The band of the bend of OH bonded to Si (the highest in wavenumber of 3 such; one mode per cell) at the reacting site after the step Si-O-H* + HfCl4 → Si-O-HfCl3* + HCl (earlier: SiCl4 binds at O-H and loses Cl as HCl, then H2O replaces the grafted group's Cl with OH, releasing HCl (three times)) on α-cristobalite SiO2(101) surface with 4.9 single silanol groups per nm² (1.6 nm² cell) was studied in DFT-PBEsol (remark: not checked against measurements; the product may have lower forms), where its infrared intensity (per cell, field normal to the surface) equals 9.3 km/mol.